With ωB97M-V//ωB97X-D3(BJ), we obtain for dissociative electron attachment to gas-phase MnBr(CO)5 yielding Br⁻ and Mn(CO)5 (remark: not checked against measurements) a thermodynamic energy threshold E_thr at 0 K of -0.36 eV.
Calculations on dissociative electron attachment to gas-phase SF4Br yielding F⁻ and SF3Br with B2GP-PLYP-D3(BJ)//ωB97X-D3(BJ) (remark: not checked against measurements; a species has a lower, rearranged form; the neutral has a lower form) yield a thermodynamic energy threshold E_thr at 0 K of -1.92 eV.